Relaxed structures from a DFT study of B on Te's site in Mg3CdTe4 (P-43m)

They can include metastable forms and reference structures, such as a clean host or a free molecule. Learned potentials proposed many of the starting structures, and made any amorphous part.

A periodic cell (BCd12Mg36Te47, charge -1, atomic moments summing to 0.8 μB), relaxed in r2SCAN+rVV10 with forces of up to 0.11 eV/Å left:
96
Lattice="6.4584 12.9167 6.4584 6.4584 6.4584 -12.9167 -6.4584 12.9167 -6.4584" pbc="T T T"
Cd 0.211 19.66 -18.945
Mg -0.008 16.195 -16.159
Mg 3.229 12.906 -16.133
Mg 3.233 25.81 -16.137
Te 1.663 17.847 -14.66
Te 4.821 14.55 -14.538
Te 4.814 27.464 -14.549
Mg 3.188 16.203 -12.976
Cd -0.006 19.369 -12.963
Mg 3.225 22.601 -12.95
Mg 3.272 9.661 -12.921
Cd -0.006 12.92 -12.9
Mg -3.228 16.147 -12.909
Cd 6.429 19.394 -12.944
Cd 6.456 25.844 -12.905
Te 4.896 11.201 -11.252
Te 8.088 14.537 -11.278
Te 1.638 14.575 -11.274
Te -1.63 17.749 -11.28
Te 4.808 17.743 -11.295
Te 1.63 21.006 -11.294
Te 8.091 20.991 -11.274
Te 4.818 24.187 -11.285
Te 8.099 27.474 -11.268
Mg 6.74 9.439 -9.963
Mg 3.268 6.448 -9.697
Mg -0.013 9.692 -9.673
Mg 3.258 12.878 -9.716
Mg 6.448 16.145 -9.701
Mg 3.215 19.37 -9.689
Mg 6.462 22.603 -9.681
Mg 3.236 25.839 -9.689
Mg -3.272 12.906 -9.595
Mg -0.059 16.116 -9.638
Mg 9.719 19.393 -9.639
Te 4.912 8.117 -8.188
Te 8.073 11.21 -8.17
Te 1.635 11.286 -8.086
Te 4.821 14.542 -8.102
Te 1.622 17.733 -8.088
Te 8.077 17.734 -8.096
Te 4.812 21.012 -8.086
Te 1.631 24.198 -8.091
Te 8.09 24.189 -8.065
Te 4.836 27.479 -8.094
Te -1.72 14.587 -7.993
Te 11.323 20.939 -8.013
Mg 3.27 9.648 -6.509
Mg -3.266 9.749 -6.464
Cd -0.043 12.909 -6.46
Cd 6.475 12.862 -6.513
Mg 3.225 16.135 -6.456
Mg 9.695 16.157 -6.454
Cd -0.006 6.458 -6.442
Cd -0.011 19.371 -6.439
Cd 6.465 19.381 -6.448
Mg 3.226 22.613 -6.433
Mg -3.401 15.937 -6.087
B -4.826 14.532 -4.9
Te 8.081 14.527 -4.853
Te 11.283 17.751 -4.855
Te 1.651 8.092 -4.806
Te 4.822 11.269 -4.839
Te -1.713 11.357 -4.79
Te 1.624 14.543 -4.821
Te -1.636 17.729 -4.817
Te 4.817 17.744 -4.816
Te 1.615 21.027 -4.797
Te 8.092 21.018 -4.807
Te 4.804 24.225 -4.791
Mg -3.43 13.24 -3.492
Mg 3.196 6.395 -3.17
Mg -0.042 9.717 -3.247
Mg 6.452 9.675 -3.231
Mg 3.229 12.907 -3.236
Mg 6.471 16.143 -3.232
Mg -0.009 16.151 -3.216
Mg 3.222 19.385 -3.211
Mg 0.015 22.653 -3.16
Mg -0.006 3.192 -3.136
Te -1.672 14.542 -1.683
Te 4.81 8.086 -1.629
Te 1.629 11.279 -1.634
Te 4.823 14.551 -1.633
Te 1.64 17.736 -1.613
Te 8.096 17.752 -1.631
Te 4.807 21.022 -1.606
Te 1.681 4.724 -1.518
Te 1.54 24.281 -1.526
Cd -0.004 6.412 -0.002
Mg 3.224 9.687 0.013
Cd 6.462 12.922 0.025
Mg 3.237 16.144 0.026
Te 4.821 11.278 1.649
Te 8.099 14.558 1.661
Te 4.849 17.72 1.671

A periodic cell (BCd12Mg36Te47, charge +1, atomic moments summing to 0.9 μB), relaxed in r2SCAN+rVV10:
96
Lattice="6.4584 12.9167 6.4584 6.4584 6.4584 -12.9167 -6.4584 12.9167 -6.4584" pbc="T T T"
B 0.584 19.964 -17.231
Mg 2.758 19.404 -16.239
Mg 3.247 12.935 -16.123
Mg 0.16 16.176 -15.968
Te 4.634 20.949 -14.677
Te 4.831 14.535 -14.486
Te 1.705 17.712 -14.287
Cd 6.352 19.412 -12.993
Mg 3.254 9.723 -12.891
Cd 0.035 12.946 -12.933
Mg -3.203 16.172 -12.893
Mg 3.221 22.589 -12.922
Cd 6.43 12.924 -12.797
Mg 3.324 16.096 -12.757
Cd -0.009 19.37 -12.773
Cd 6.496 25.825 -12.84
Te 4.828 24.176 -11.277
Te 8.113 27.511 -11.25
Te 4.938 11.136 -11.194
Te 1.699 14.458 -11.211
Te 8.114 14.572 -11.232
Te -1.655 17.718 -11.178
Te 4.888 17.77 -11.202
Te 1.665 21.031 -11.204
Mg 6.5 9.222 -9.777
Mg 0.018 9.704 -9.662
Mg 0.066 16.102 -9.686
Mg 6.477 22.59 -9.676
Mg 3.27 25.822 -9.67
Mg 3.319 12.812 -9.626
Mg 9.643 12.888 -9.641
Mg 6.518 16.185 -9.62
Mg 3.245 19.375 -9.635
Mg 0.012 22.615 -9.639
Mg 3.269 6.616 -9.498
Te 8.049 11.113 -8.212
Te -1.606 14.486 -8.1
Te 4.873 14.545 -8.079
Te 1.636 17.731 -8.06
Te 4.847 21.016 -8.056
Te 1.656 24.222 -8.067
Te 8.116 24.196 -8.093
Te 4.838 27.504 -8.095
Te 1.616 11.293 -8.023
Te 8.141 17.837 -8.025
Te 4.804 8.176 -7.829
Mg -2.848 16.534 -6.841
Cd -6.089 13.308 -6.673
Mg 9.584 16.012 -6.61
Cd 0.027 6.489 -6.485
Cd 6.508 12.826 -6.534
Mg -3.193 9.707 -6.439
Cd -0.005 12.897 -6.355
Mg 3.253 16.132 -6.448
Cd 0.034 19.423 -6.444
Cd 6.455 19.432 -6.361
Mg 3.246 22.617 -6.445
Mg 3.186 9.789 -6.295
Te 1.545 8.148 -4.763
Te 4.875 11.354 -4.75
Te 8.127 14.531 -4.832
Te 1.645 14.568 -4.794
Te 4.823 17.744 -4.801
Te -1.606 17.767 -4.773
Te 1.647 21.039 -4.791
Te 8.15 21.038 -4.768
Te 4.878 24.208 -4.846
Te -1.781 11.394 -4.75
Te 11.877 18.335 -4.444
Mg 3.253 25.821 -3.301
Mg 3.183 6.517 -3.23
Mg -0.108 9.768 -3.183
Mg 3.24 12.958 -3.18
Mg -0.036 16.078 -3.18
Mg 6.482 16.156 -3.235
Mg 3.208 19.36 -3.202
Mg -0.012 22.65 -3.233
Te 1.686 24.222 -1.658
Te 1.56 4.869 -1.63
Te 4.803 8.101 -1.612
Te 1.607 11.314 -1.632
Te 4.84 14.603 -1.614
Te 1.592 17.73 -1.624
Te 8.132 17.748 -1.642
Te -1.582 20.988 -1.626
Te 4.816 21.022 -1.644
Mg 3.201 9.71 0.002
Cd 6.468 12.946 -0.009
Mg 3.212 16.166 0.014
Te 4.824 11.301 1.615
Te 1.596 14.539 1.593
Te 8.105 14.57 1.63
Te 4.822 17.794 1.599
Mg 3.247 12.949 3.188
Mg 6.446 16.188 3.153
Te 4.839 14.626 4.778

A periodic cell (BCd12Mg36Te47, charge +3), relaxed in r2SCAN+rVV10:
96
Lattice="6.4584 12.9167 6.4584 6.4584 6.4584 -12.9167 -6.4584 12.9167 -6.4584" pbc="T T T"
Cd 0.158 19.445 -19.196
Mg 3.631 18.988 -15.692
Te 4.777 14.52 -14.594
Te 4.78 27.443 -14.573
Te 1.555 17.696 -14.527
Te 4.853 21.079 -14.507
Mg 3.216 16.121 -12.901
Cd 6.511 19.419 -12.861
Mg 3.173 22.578 -12.855
Cd 6.4 25.801 -12.944
Cd 0.01 19.336 -12.836
Cd 6.198 13.009 -12.737
Te 1.578 14.563 -11.32
Te -1.689 17.651 -11.268
Te 4.838 17.731 -11.321
Te 4.777 24.194 -11.296
Te 8.021 27.468 -11.325
Te 4.589 11.307 -11.21
Te 1.609 20.972 -11.232
Te 8.14 21.036 -11.229
Mg 9.602 25.846 -9.751
Mg 9.652 12.92 -9.707
Mg 0.017 16.119 -9.674
Mg 6.451 16.126 -9.708
Mg 9.62 19.231 -9.717
Mg 3.246 19.327 -9.686
Mg 6.399 22.6 -9.708
Mg 3.19 25.823 -9.7
Mg 6.407 29.042 -9.742
Mg 3.073 13.01 -9.599
Mg 6.028 10.02 -9.301
Te 7.956 24.3 -8.152
Te 1.58 11.251 -8.088
Te 8.104 11.259 -8.104
Te -1.581 14.414 -8.132
Te 4.829 14.537 -8.105
Te 1.631 17.71 -8.095
Te 8.053 17.709 -8.068
Te 4.785 21.008 -8.117
Te 1.611 24.199 -8.098
Te 4.746 27.522 -8.145
Te 4.767 7.986 -8.036
Mg -2.811 16.295 -6.678
Mg 3.173 9.682 -6.465
Mg 3.245 16.131 -6.466
Mg 9.7 16.142 -6.472
Cd 6.384 19.369 -6.484
Mg 3.205 22.604 -6.48
Cd 6.335 25.906 -6.487
Cd 0.05 12.87 -6.373
Cd 6.458 12.932 -6.437
Cd 0.095 19.375 -6.439
Mg 9.411 22.748 -6.443
Te 1.534 8.082 -4.876
Te 4.831 11.229 -4.858
Te 11.316 17.808 -4.872
Te 8.025 21.003 -4.852
Te 4.763 24.234 -4.859
Te -1.662 11.226 -4.839
Te 1.669 14.532 -4.822
Te 8.096 14.563 -4.84
Te 4.793 17.739 -4.83
Te -1.592 17.752 -4.781
Te 1.628 21.046 -4.805
Mg 3.566 6.835 -3.614
Mg 3.262 12.877 -3.254
Mg 6.429 16.136 -3.269
Mg 3.205 19.369 -3.25
Mg 9.646 19.377 -3.305
Mg 6.409 22.653 -3.296
Mg 3.142 25.8 -3.25
Mg 0.009 9.673 -3.197
Mg 6.453 9.689 -3.203
Mg 0.074 16.127 -3.232
Mg -0.039 22.584 -3.207
Te 4.805 14.548 -1.667
Te 8.067 17.761 -1.708
Te 4.751 21.101 -1.724
Te 4.82 8.076 -1.569
Te 1.611 11.31 -1.649
Te 1.619 17.754 -1.638
Te 1.567 24.224 -1.609
Te 1.078 4.022 -1.036
B -0.016 2.135 -0.61
Cd 6.408 19.449 -0.217
Mg 9.6 16.156 -0.067
Mg 3.191 9.726 -0.019
Cd 6.422 12.917 -0.047
Mg 3.211 16.136 -0.047
Mg 3.151 22.582 -0.027
Te 4.754 17.903 1.461
Te 1.62 8.052 1.578
Te 4.829 11.265 1.62
Te 8.061 14.555 1.599
Mg 6.366 16.265 2.877
Te 4.599 14.903 4.59

A periodic cell (BCd12Mg36Te47, charge -2, atomic moments summing to 0.4 μB), relaxed in r2SCAN+rVV10:
96
Lattice="6.4584 12.9167 6.4584 6.4584 6.4584 -12.9167 -6.4584 12.9167 -6.4584" pbc="T T T"
Cd 0.315 19.655 -18.742
B 1.648 21.068 -17.683
Mg -0.003 16.194 -16.146
Mg 3.22 25.799 -16.138
Te 1.699 17.838 -14.691
Te 4.816 14.555 -14.552
Mg 3.178 16.212 -12.992
Cd -0.001 19.385 -13.048
Mg 3.212 22.586 -13.027
Cd -0.009 12.922 -12.9
Mg -3.228 16.142 -12.906
Cd 6.456 25.844 -12.909
Te 4.786 11.302 -11.289
Te 1.607 14.607 -11.291
Te 4.812 17.749 -11.311
Te -1.614 17.765 -11.315
Te 1.627 21.008 -11.33
Te 8.094 20.99 -11.274
Te 4.8 24.169 -11.322
Te 8.096 27.47 -11.274
Mg 6.704 9.523 -10.147
Mg 3.277 6.457 -9.691
Mg -0.003 9.691 -9.68
Mg 3.207 12.935 -9.714
Mg 6.447 16.148 -9.715
Mg 3.208 19.379 -9.719
Mg 0.004 22.591 -9.714
Mg 6.449 22.601 -9.705
Mg 3.235 25.826 -9.71
Mg 9.684 25.823 -9.683
Mg -3.267 12.908 -9.569
Mg -0.08 16.129 -9.644
Mg 9.741 19.42 -9.625
Te 4.9 8.171 -8.225
Te 8.031 11.225 -8.187
Te 1.639 11.289 -8.092
Te 4.813 14.562 -8.101
Te 1.622 17.745 -8.103
Te 8.078 17.74 -8.108
Te 4.803 21.013 -8.098
Te 1.631 24.2 -8.097
Te 8.072 24.188 -8.088
Te 4.822 27.464 -8.103
Te -1.728 14.616 -7.986
Te 11.362 20.914 -7.976
Mg 3.273 9.64 -6.518
Cd -0.052 12.913 -6.478
Cd 6.479 12.867 -6.521
Mg 3.215 16.146 -6.459
Mg 9.685 16.148 -6.459
Cd 6.467 19.387 -6.458
Mg 9.732 22.577 -6.493
Cd 0 6.451 -6.434
Cd -0.012 19.375 -6.441
Mg 3.228 22.618 -6.437
Mg -3.449 15.901 -5.975
Te 1.675 8.069 -4.814
Te -1.628 11.255 -4.828
Te 4.819 11.273 -4.844
Te 1.627 14.544 -4.828
Te 8.074 14.53 -4.843
Te -1.618 17.739 -4.81
Te 4.819 17.743 -4.822
Te 11.261 17.721 -4.842
Te 1.626 21.028 -4.802
Te 8.093 21.017 -4.819
Te 4.801 24.223 -4.787
Mg -3.411 13.193 -3.72
Mg 3.208 6.38 -3.178
Mg 0.004 9.678 -3.244
Mg 3.228 12.907 -3.241
Mg -0.016 16.137 -3.206
Mg 6.469 16.142 -3.231
Mg 3.223 19.379 -3.218
Mg 0.031 22.657 -3.16
Mg 0 3.187 -3.101
Te -1.694 14.496 -1.737
Te 4.82 8.093 -1.645
Te 1.638 11.278 -1.631
Te 4.827 14.546 -1.631
Te 1.649 17.73 -1.613
Te 8.096 17.746 -1.634
Te -1.645 21.004 -1.643
Te 4.82 21.005 -1.621
Te 1.707 4.728 -1.517
Te 1.54 24.278 -1.522
Cd -0.041 12.965 -0.055
Cd -0.004 6.407 -0.025
Mg 3.234 9.686 0.013
Cd 6.474 12.925 0.033
Mg 3.244 16.141 0.034
Mg 3.197 22.65 -0.029
Te 1.629 8.082 1.627
Te 4.827 11.284 1.651
Te 8.104 14.557 1.67
Te 4.856 17.71 1.682

A periodic cell (BCd12Mg36Te47, atomic moments summing to 1.3 μB), relaxed in r2SCAN+rVV10:
96
Lattice="6.4584 12.9167 6.4584 6.4584 6.4584 -12.9167 -6.4584 12.9167 -6.4584" pbc="T T T"
Mg 0.004 16.164 -16.153
Te 4.819 14.556 -14.553
Te 1.642 17.809 -14.617
Mg 3.242 9.696 -12.91
Cd -0.001 12.924 -12.915
Mg -3.224 16.148 -12.923
Mg 3.213 16.186 -12.949
Cd -0.009 19.37 -12.929
Mg 3.223 22.588 -12.945
Te 4.89 11.228 -11.27
Te 1.638 14.567 -11.275
Te -1.639 17.741 -11.278
Te 4.821 17.75 -11.288
Te 1.631 21.002 -11.291
Te 4.815 24.181 -11.301
Te 8.09 27.462 -11.282
Mg 6.63 9.501 -9.88
Mg 3.242 6.463 -9.693
Mg -0.007 9.69 -9.683
Mg -3.231 12.92 -9.671
Mg 3.263 12.895 -9.705
Mg -0.036 16.132 -9.651
Mg 6.473 16.164 -9.693
Mg 3.215 19.367 -9.685
Mg -0.002 22.59 -9.686
Mg 6.453 22.599 -9.692
Mg 3.234 25.827 -9.699
Te 4.886 8.103 -8.158
Te 8.088 11.212 -8.173
Te 1.643 11.282 -8.099
Te 4.841 14.554 -8.109
Te 1.621 17.734 -8.078
Te 8.107 17.752 -8.083
Te 4.813 21.009 -8.095
Te 1.635 24.196 -8.097
Te 8.088 24.192 -8.089
Te 4.828 27.473 -8.108
Te -1.693 14.556 -8.025
Te 11.356 21.005 -8.017
Cd 0.007 6.458 -6.458
Mg -3.231 9.697 -6.45
Mg 3.263 9.671 -6.491
Cd -0.005 12.902 -6.459
Cd 6.487 12.882 -6.511
Mg 3.235 16.133 -6.464
Mg 9.739 16.188 -6.452
Cd 6.458 19.38 -6.46
Cd -0.041 19.344 -6.433
Mg 3.215 22.595 -6.449
Mg -3.412 15.957 -6.282
Cd -6.232 13.149 -6.236
Te 8.118 14.547 -4.864
Te 1.648 8.095 -4.814
Te -1.691 11.339 -4.811
Te 4.844 11.275 -4.843
B -4.844 14.532 -4.845
Te 1.636 14.541 -4.827
Te -1.7 17.667 -4.832
Te 4.823 17.738 -4.828
Te 11.361 17.823 -4.843
Te 1.601 21.01 -4.798
Te 8.091 21.018 -4.822
Te 4.813 24.203 -4.82
Mg -3.414 13.088 -3.423
Mg 0.008 3.233 -3.211
Mg 3.217 6.426 -3.188
Mg -0.023 9.716 -3.239
Mg 3.242 12.906 -3.243
Mg -0.011 16.134 -3.238
Mg 6.47 16.134 -3.248
Mg -3.222 19.362 -3.231
Mg 3.223 19.368 -3.227
Mg 0.01 22.649 -3.176
Te -1.697 14.532 -1.711
Te 1.65 4.764 -1.562
Te 4.813 8.092 -1.619
Te 1.638 11.288 -1.638
Te 4.827 14.551 -1.643
Te 1.626 17.726 -1.639
Te 8.099 17.741 -1.648
Te -1.632 21.007 -1.635
Te 4.814 21.01 -1.628
Te 1.623 24.277 -1.552
Cd 0.002 6.461 0
Mg 3.234 9.704 0.016
Cd -0.029 12.932 -0.034
Cd 6.464 12.92 -0.001
Mg 3.23 16.141 -0.001
Cd -0.003 19.367 -0.004
Te 1.645 8.094 1.64
Te 1.637 14.539 1.636
Te 8.098 14.557 1.637
Te 4.833 17.733 1.636
Te 4.838 11.297 1.651
Mg 3.231 19.367 3.231
Mg 3.268 12.94 3.269

A periodic cell (BCd12Mg36Te47, charge +2, atomic moments summing to 0.5 μB), relaxed in r2SCAN+rVV10:
96
Lattice="6.4584 12.9167 6.4584 6.4584 6.4584 -12.9167 -6.4584 12.9167 -6.4584" pbc="T T T"
Cd 0.268 19.47 -19.001
Mg 3.678 18.984 -15.688
Te 4.796 27.421 -14.572
Te 1.596 17.698 -14.534
Mg 3.1 22.606 -13.05
Cd -0.017 19.432 -12.971
Mg 3.273 16.114 -12.924
Cd 6.425 25.804 -12.918
B 6.492 8.803 -12.743
Cd 6.275 12.976 -12.716
Te 4.733 24.144 -11.384
Te 1.576 14.62 -11.331
Te -1.655 17.731 -11.329
Te 4.873 17.742 -11.324
Te 1.633 20.992 -11.31
Te 8.049 27.46 -11.278
Te 4.488 11.466 -11.195
Mg 6.203 9.476 -10.341
Mg 6.39 22.595 -9.763
Mg 9.631 12.857 -9.666
Mg 0.032 16.209 -9.705
Mg 6.489 16.155 -9.698
Mg 3.262 19.367 -9.73
Mg 0.056 22.604 -9.672
Mg 3.209 25.807 -9.747
Mg 9.657 25.851 -9.693
Mg 6.407 29.041 -9.707
Mg -3.265 12.914 -9.638
Mg 3.048 13.103 -9.543
Mg 9.758 19.317 -9.542
Te 7.942 10.994 -8.475
Te 4.872 8.071 -8.27
Te 7.925 24.297 -8.183
Te 1.586 11.286 -8.064
Te -1.521 14.49 -8.119
Te 4.865 14.573 -8.083
Te 1.677 17.751 -8.097
Te 4.808 21.013 -8.116
Te 1.655 24.206 -8.079
Te 4.73 27.5 -8.126
Te 8.092 17.728 -8.045
Te 11.219 21.249 -7.862
Cd 6.504 12.725 -6.679
Mg 3.312 9.699 -6.6
Mg -2.723 16.348 -6.597
Mg 9.703 16.105 -6.459
Cd 6.439 19.405 -6.462
Mg 3.263 22.624 -6.453
Cd 6.358 25.907 -6.47
Cd 0.093 12.924 -6.367
Mg 3.296 16.176 -6.45
Cd 0.172 19.418 -6.404
Mg 9.402 22.825 -6.408
Te 1.643 8.123 -4.956
Te 8.064 14.427 -4.96
Te 4.889 11.214 -4.887
Te 11.304 17.765 -4.851
Te -1.6 11.253 -4.842
Te 1.733 14.56 -4.802
Te 4.846 17.759 -4.803
Te 8.04 21.031 -4.802
Te 4.796 24.249 -4.802
Te -1.471 17.8 -4.717
Te 1.7 21.077 -4.742
Mg 3.594 6.862 -3.582
Mg 3.331 12.873 -3.266
Mg 6.467 16.042 -3.329
Mg 9.637 19.339 -3.265
Mg 0.093 9.679 -3.236
Mg 0.151 16.132 -3.173
Mg 3.262 19.369 -3.193
Mg 6.412 22.633 -3.226
Mg 0.012 22.616 -3.138
Te -1.582 8.081 -1.681
Te 8.042 17.695 -1.708
Te 1.689 11.3 -1.638
Te 4.856 14.529 -1.635
Te -1.522 14.589 -1.564
Te 1.704 17.744 -1.56
Te 4.803 21.051 -1.615
Te 4.881 8.1 -1.541
Te 1.604 24.278 -1.509
Te 1.166 4.068 -0.827
Cd 6.441 19.346 -0.096
Mg 3.253 9.738 0.048
Cd 6.482 12.918 0.012
Mg 3.314 16.133 0.035
Mg 9.602 16.15 -0.029
Mg 3.182 22.583 0.027
Cd 0.158 12.946 0.1
Te 1.663 8.08 1.625
Te 4.87 11.306 1.703
Te 8.084 14.569 1.688
Te 4.864 17.795 1.658
Te 1.776 14.563 1.757
Mg 6.387 16.116 3.203

A periodic cell (BCd12Mg36Te47, charge +5), relaxed in r2SCAN+rVV10:
96
Lattice="6.4584 12.9167 6.4584 6.4584 6.4584 -12.9167 -6.4584 12.9167 -6.4584" pbc="T T T"
Te 1.945 23.99 -14.825
Te 1.544 17.736 -14.524
Mg 3.179 16.094 -12.954
Cd -0.033 19.342 -12.809
Mg 3.199 22.566 -12.607
Te 4.808 11.339 -11.388
Te 1.621 14.536 -11.314
Te -1.672 17.699 -11.261
Te 4.749 17.742 -11.331
Te 4.857 24.234 -11.284
Te 1.584 20.942 -11.181
Mg -0.016 16.092 -9.753
Mg 3.172 12.902 -9.744
Mg 6.463 16.241 -9.691
Mg 6.457 28.994 -9.725
Mg 3.249 19.34 -9.629
Mg 6.414 22.604 -9.643
Mg 3.248 25.792 -9.625
Mg 5.992 9.966 -9.427
Te 1.662 11.235 -8.151
Te 4.848 14.528 -8.209
Te 4.814 8.002 -8.058
Te -1.592 14.469 -8.106
Te 1.609 17.657 -8.105
Te 8.12 17.803 -8.137
Te 4.8 20.998 -8.077
Te 1.641 24.171 -8.064
Te 8.071 24.191 -8.105
Te 4.83 27.471 -8.106
Mg -2.919 16.468 -6.929
Cd 0.408 19.783 -6.824
Mg 3.169 9.635 -6.491
Cd 0.111 12.874 -6.507
Mg 3.326 16.162 -6.517
Mg 9.656 16.197 -6.485
Cd 6.476 19.394 -6.475
Mg 9.611 22.594 -6.471
Cd 6.44 25.822 -6.491
Mg 3.274 22.63 -6.427
Cd 6.118 13.312 -6.088
Te 4.836 11.194 -4.881
Te -1.59 11.26 -4.93
Te 1.79 14.469 -4.931
Te 4.889 17.707 -4.865
Te 1.616 8.076 -4.848
Te 8.183 14.554 -4.802
Te 11.267 17.726 -4.786
Te 1.695 21.016 -4.755
Te 8.082 21.015 -4.831
Te 4.846 24.218 -4.816
Te -1.788 17.572 -4.552
Mg 3.197 6.453 -3.295
Mg -0.024 9.626 -3.283
Mg 0.409 16.116 -3.309
Mg 3.339 19.328 -3.251
Mg 9.626 19.375 -3.264
Mg 6.435 22.581 -3.251
Mg 0.007 22.656 -3.287
Mg 3.211 25.839 -3.303
Mg 6.457 9.716 -3.184
Mg 3.316 12.877 -3.235
Mg 6.517 16.169 -3.222
Mg -2.94 12.459 -2.962
B -2.824 16.535 -2.908
Te -1.816 14.858 -1.898
Te 1.555 4.889 -1.655
Te -1.703 8.109 -1.709
Te 4.761 8.089 -1.659
Te 1.604 11.29 -1.732
Te 4.866 14.54 -1.69
Te 1.691 24.184 -1.664
Te 1.693 17.782 -1.621
Te 8.113 17.756 -1.631
Te 4.834 21.003 -1.645
Te -1.586 21.088 -1.614
Mg 3.318 16.145 -0.059
Cd -0.043 6.591 -0.05
Mg 3.271 9.792 -0.046
Cd 6.485 12.94 -0.025
Mg 9.688 16.133 -0.037
Cd 0.02 19.394 -0.017
Cd 6.446 19.357 -0.026
Mg 3.208 22.525 -0.024
Cd 0.383 12.597 0.365
Te 1.581 8.24 1.53
Te 4.828 11.343 1.618
Te 8.112 14.562 1.602
Te 1.65 14.663 1.622
Te 4.837 17.733 1.614
Te 1.645 20.984 1.628
Mg 6.484 16.14 3.146
Mg 3.212 6.851 3.167
Mg 3.245 12.998 3.197
Mg 3.206 19.306 3.196
Te 4.827 14.642 4.802
Cd 6.057 12.528 6.041

A periodic cell (BCd12Mg36Te47, charge +4, atomic moments summing to 0.4 μB), relaxed in r2SCAN+rVV10:
96
Lattice="6.4584 12.9167 6.4584 6.4584 6.4584 -12.9167 -6.4584 12.9167 -6.4584" pbc="T T T"
Te 1.919 23.978 -14.83
Te 4.77 14.548 -14.596
Te 1.552 17.748 -14.547
Mg 3.165 16.096 -12.967
Cd 6.413 12.987 -12.947
Cd -0.033 19.353 -12.836
Mg 3.214 22.588 -12.702
Cd 6.743 19.124 -12.628
Te 4.784 11.289 -11.378
Te 1.61 14.538 -11.307
Te -1.672 17.709 -11.265
Te 4.734 17.738 -11.332
Te 4.838 24.23 -11.272
Te 8.091 27.44 -11.268
Te 1.595 20.968 -11.223
Mg 3.167 12.886 -9.748
Mg -0.043 16.086 -9.734
Mg 6.439 16.209 -9.713
Mg 9.662 25.77 -9.697
Mg 6.447 29.002 -9.707
Mg 3.205 19.343 -9.648
Mg 6.398 22.603 -9.646
Mg 3.233 25.789 -9.624
Mg 6.065 9.964 -9.417
Te 4.833 14.513 -8.2
Te 4.797 8.004 -8.081
Te 1.64 11.247 -8.136
Te -1.639 14.469 -8.1
Te 1.591 17.652 -8.1
Te 8.083 17.773 -8.134
Te 4.778 20.986 -8.088
Te 11.241 21.071 -8.119
Te 1.613 24.167 -8.069
Te 8.055 24.183 -8.096
Te 4.813 27.467 -8.095
Cd 12.502 18.984 -6.861
Mg -2.944 16.436 -6.798
Cd 0.289 19.661 -6.712
Mg 3.166 9.63 -6.496
Cd 0.071 12.89 -6.495
Mg 3.294 16.132 -6.509
Mg 9.644 16.18 -6.49
Cd 6.436 19.368 -6.478
Mg 9.58 22.569 -6.459
Cd 6.425 25.815 -6.472
Mg 3.233 22.606 -6.443
Cd 6.189 13.216 -6.169
Te 4.828 11.186 -4.879
Te -1.619 11.26 -4.915
Te 1.736 14.49 -4.902
Te 4.852 17.692 -4.854
Te 1.614 8.07 -4.836
Te 8.164 14.539 -4.807
Te 11.24 17.715 -4.782
Te 1.669 21.003 -4.754
Te 8.041 20.987 -4.826
Te 4.814 24.194 -4.822
Te -1.767 17.598 -4.588
Mg 3.183 6.434 -3.266
Mg -0.041 9.628 -3.278
Mg 3.285 12.874 -3.256
Mg 0.311 16.147 -3.282
Mg -0.022 22.635 -3.276
Mg 3.194 25.823 -3.295
Mg 6.445 9.679 -3.187
Mg 6.487 16.14 -3.229
B -3.054 16.289 -3.177
Mg 3.315 19.33 -3.236
Mg 9.598 19.362 -3.247
Mg 6.422 22.588 -3.24
Mg -2.931 12.557 -2.956
Te -1.806 14.841 -1.886
Te 1.587 11.288 -1.723
Te 4.837 14.525 -1.683
Te 1.668 24.168 -1.657
Te 1.555 4.837 -1.639
Te 4.752 8.074 -1.635
Te 8.083 17.726 -1.625
Te 1.681 17.783 -1.609
Te 4.825 21.001 -1.634
Te -1.604 21.069 -1.608
Mg 3.292 16.142 -0.053
Mg 3.218 9.757 -0.032
Cd 6.447 12.918 -0.017
Mg 9.674 16.127 -0.014
Cd 6.438 19.35 -0.01
Cd 0.005 19.389 0.001
Mg 3.199 22.523 -0.004
Te 1.576 8.18 1.561
Te 4.793 11.316 1.621
Te 8.081 14.539 1.608
Te 1.626 14.648 1.62
Te 4.819 17.724 1.627
Mg 3.223 6.745 3.189
Mg 3.199 12.967 3.193
Mg 6.46 16.124 3.164
